First-principles data

diffusion Monte Carlo on cohesion (with LDA's fixed nodes) gives CaBe2P2 (space group P-3m1) a diffusion Monte Carlo cohesive energy of 3.85 eV/atom. diffusion Monte Carlo on cohesion (with LDA's fixed nodes) predicts that cubic perovskite barium zirconate has a diffusion Monte Carlo cohesive energy of 6.91 eV/atom. diffusion Monte Carlo on cohesion (with LDA's fixed nodes) gives BaSe3 (barium triselenide) (space group P-421m) a diffusion Monte Carlo cohesive energy of 3.64 eV/atom. Experiment gives Rb2O (Fm-3m) a cohesive energy of 2.569 eV per atom (cubic, 0 K). diffusion Monte Carlo on cohesion (with LDA's fixed nodes) predicts that antifluorite rubidium oxide has a diffusion Monte Carlo cohesive energy of 2.53 eV/atom. diffusion Monte Carlo on cohesion (with LDA's fixed nodes) gives NaSbTe2 (space group R-3m) a diffusion Monte Carlo cohesive energy of 2.60 eV/atom. diffusion Monte Carlo on cohesion (with LDA's fixed nodes) predicts that YZrO2N (space group P63cm) has a diffusion Monte Carlo cohesive energy of 7.38 eV/atom. diffusion Monte Carlo on cohesion (with LDA's fixed nodes) gives BrF2 (space group P1) a diffusion Monte Carlo cohesive energy of 1.60 eV/atom. diffusion Monte Carlo on cohesion (with LDA's fixed nodes) predicts that S2Br2 (disulfur dibromide) (space group Aea2) has a diffusion Monte Carlo cohesive energy of 2.16 eV/atom. diffusion Monte Carlo on cohesion (with LDA's fixed nodes) gives trigonal magnesium arsenide a diffusion Monte Carlo cohesive energy of 2.79 eV/atom. In the lab, BeO (P63mc) shows a cohesive energy of 6.12 eV per atom (heats of formation). diffusion Monte Carlo on cohesion (with LDA's fixed nodes) gives wurtzite beryllium oxide (space group P63mc) a diffusion Monte Carlo cohesive energy of 6.08 eV/atom. As measured, BeI2 (phase not stated) has a cohesive energy of 2.52 eV per atom (heats of formation). diffusion Monte Carlo on cohesion (with LDA's fixed nodes) predicts that SiS2-type beryllium iodide has a diffusion Monte Carlo cohesive energy of 2.74 eV/atom. diffusion Monte Carlo on cohesion (with LDA's fixed nodes) predicts that KAsO3 (potassium metaarsenate) (space group Pbcn) has a diffusion Monte Carlo cohesive energy of 4.13 eV/atom. diffusion Monte Carlo on cohesion (with LDA's fixed nodes) gives monoclinic SiAs (space group C2/m) a diffusion Monte Carlo cohesive energy of 3.87 eV/atom. diffusion Monte Carlo on cohesion (with LDA's fixed nodes) predicts that calcite-type aluminum orthoborate (space group R-3c) has a diffusion Monte Carlo cohesive energy of 6.60 eV/atom. diffusion Monte Carlo on cohesion (with LDA's fixed nodes) predicts that Cs2ZrF6 (space group P-3m1) has a diffusion Monte Carlo cohesive energy of 5.18 eV/atom. Experiment gives H2 (solid, P63/mmc) a cohesive energy of 2.25 eV per atom (heat of atomization at melting point). diffusion Monte Carlo on cohesion (with LDA's fixed nodes) gives H (hydrogen) (space group P63/mmc) a diffusion Monte Carlo cohesive energy of 2.38 eV/atom. diffusion Monte Carlo on cohesion (with LDA's fixed nodes) gives petalite (LiAlSi4O10) a diffusion Monte Carlo cohesive energy of 6.35 eV/atom. In experiments on TeO2 (P41212), the cohesive energy is 241.8 kcal/mol. diffusion Monte Carlo on cohesion (with LDA's fixed nodes) gives TeO2 (space group Ama2) a diffusion Monte Carlo cohesive energy of 3.42 eV/atom. diffusion Monte Carlo on cohesion (with LDA's fixed nodes) gives Ba2SiTe4 (space group P21/m) a diffusion Monte Carlo cohesive energy of 3.98 eV/atom. diffusion Monte Carlo on cohesion (with LDA's fixed nodes) gives alpha-lithium aluminate (space group R-3m) a diffusion Monte Carlo cohesive energy of 5.69 eV/atom. diffusion Monte Carlo on cohesion (with LDA's fixed nodes) predicts that IOF (space group P212121) has a diffusion Monte Carlo cohesive energy of 2.22 eV/atom. diffusion Monte Carlo on cohesion (with LDA's fixed nodes) predicts that NaMgI3 (space group C2/m) has a diffusion Monte Carlo cohesive energy of 2.64 eV/atom. When Al2O3 (R-3c) is measured, the cohesive energy is 731 kcal/mol (corundum). diffusion Monte Carlo on cohesion (with LDA's fixed nodes) gives α-alumina a diffusion Monte Carlo cohesive energy of 6.46 eV/atom. diffusion Monte Carlo on cohesion (with LDA's fixed nodes) gives Ca3Al2As4 (space group C2/c) a diffusion Monte Carlo cohesive energy of 3.75 eV/atom. In the lab, NaF (Fm-3m) shows a cohesive energy of 181.8 kcal/mol (experimental atomization energy per formula unit). diffusion Monte Carlo on cohesion (with LDA's fixed nodes) gives rock-salt sodium fluoride a diffusion Monte Carlo cohesive energy of 3.98 eV/atom. diffusion Monte Carlo on cohesion (with LDA's fixed nodes) gives BaCu2O4 (space group Fmmm) a diffusion Monte Carlo cohesive energy of 3.88 eV/atom. diffusion Monte Carlo on cohesion (with LDA's fixed nodes) predicts that phenakite (beryllium silicate) has a diffusion Monte Carlo cohesive energy of 6.31 eV/atom. As measured, MgH2 (P42/mnm) has a cohesive energy of 658.3 kJ/mol (298.15 K, atomisation enthalpy at 298 K). diffusion Monte Carlo on cohesion (with LDA's fixed nodes) predicts that α-magnesium hydride (space group P42/mnm) has a diffusion Monte Carlo cohesive energy of 2.35 eV/atom. diffusion Monte Carlo on cohesion (with LDA's fixed nodes) predicts that Ca2SbCl (space group I41/amd) has a diffusion Monte Carlo cohesive energy of 3.59 eV/atom. diffusion Monte Carlo on cohesion (with LDA's fixed nodes) predicts that Ba2Ca2As2O (space group I4/mmm) has a diffusion Monte Carlo cohesive energy of 4.22 eV/atom. diffusion Monte Carlo on cohesion (with LDA's fixed nodes) gives Be3As2 (beryllium arsenide) (space group P42/nmc) a diffusion Monte Carlo cohesive energy of 3.31 eV/atom. diffusion Monte Carlo on cohesion (with LDA's fixed nodes) predicts that SI2O6 (iodosyl sulfate) (space group C2/c) has a diffusion Monte Carlo cohesive energy of 2.91 eV/atom.